Compound, Symmetry, Case, Method, Remark, Result
gas-phase dissociation TeHMe → TeH + CH3, -, -, B2GP-PLYP-D3(BJ)//ωB97X-D3(BJ), not checked against measurements, 0 K bond dissociation energy 2.13 eV
N₂H₄* dissociation to NH₂NH* + H* on F/Ir(111) with 7.8 F atoms/nm², -, simulation cell of 1.03 nm² in the surface plane, harmonic transition-state theory on RPBE//rev-vdW-DF2, "the barrier may be too high, as the path starts above the reactants' lowest state; any barrier to entering the layer is left out", log10 of the unblocked reaction probability per gas-surface encounter at 300 °C (no blocking by the layer) 0.0
L12 zirconium trialuminide, No. 221, -, TASK, not checked against measurements, ρ₀λ product (constant mean free path approximation) 10.2 ×10⁻¹⁶ Ω m²
RuAl, Pm-3m, B migration by the interstitial mechanism, r2SCAN + harmonic transition-state theory, not checked against measurements, log₁₀ D (D in m²/s) at 100 °C -24.4; log₁₀ D (D in m²/s) at 400 °C -16.0; log₁₀ D (D in m²/s) at 800 °C -12.1; apparent activation energy of the diffusion coefficient at 400 °C 1.39 eV; log₁₀[D₀/(m² s⁻¹)] at 400 °C -5.6
amorphous In₂O₃ (a-In₂O₃), -, "In atom (bonded to 5 O; to 6 O without the defect; 2.74 Å from the defect) at interstitial H (charge +1; as a hydroxyl; nearest metals In at 2.5 Å, In at 2.6 Å, In at 2.7 Å, In at 2.7 Å and In at 2.7 Å)", LAK on r2SCAN geometries, "such values missed their lab check, which had only other elements; a learned potential made the glass", quadrupole coupling constant C_Q of ¹¹⁵In 367 MHz
"loss of one I atom from adsorbed SiHI to the surface, forming SiH* and I*, on Si-terminated CoSi₂(111)", -, -, rev-vdW-DF2, this method missed its lab check, barrier height from the adsorbed reactant to the transition state 0.36 eV
gaseous GeCl3(OPh)⁺, -, "doublet, cation of: trichloro(phenoxy)germane", ωB97X-D3(BJ), -, maximum bond angle θ(Cl-Ge-O) 106 degrees
cluster of 6 Ti atoms on the bare TiC(100) surface, -, before reaction with the surface, GGA-PBEsol, "the same calculation in r2SCAN+rVV10 missed its lab check; a larger cell may hold a lower, longer shape; rests on an intact structure that is metastable against reacting with the surface", energy of the heaped or upright form less the flat-lying form 0.69 eV
α-In₂Se₃-type In₂S₃ monolayer, -, "at +2% biaxial strain, in a form with sixfold metals and the middle anion centred (AbCaB), on the polar form's lattice", r2SCAN+rVV10, not checked against measurements, energy measured from that of the polar configuration 101.45 meV per 5-atom cell
oxygen vacancy in amorphous In–Ga–Zn–O (In:Ga:Zn = 10:1:1), -, "N = 177 atoms, sample 2, EF − E_CBM = 0, with respect to ½O₂", HSE06 (relaxed in HSE06), a learned potential made the glass; not checked against measurements, min. E_f over sites (charge state +2) 1.18 eV; min. E_f over sites (charge state 0) 2.45 eV
wurtzite AlN with Mg on 6.25% of the cation sites and W on 2.08% of the cation sites, -, "stress-free, one quasi-random Al44Mg3WN48 cell", r2SCAN+rVV10, this method missed its lab check, "thickness-extensional coupling factor squared, k_t² 8.6 %"
cubic carbon (C), No. 227, "interstitial zinc, charge state +2, free-carrier scattering neglected", r2SCAN + T-matrix and Boltzmann transport, "this method missed its lab check on dopants that give free carriers; may not be converged in the phonon mesh; rough, as it's largely extrapolated to long waves", lattice part of the thermal conductivity at 300 K with 1 × 10²¹ defects per cm³ 65.5 W/mK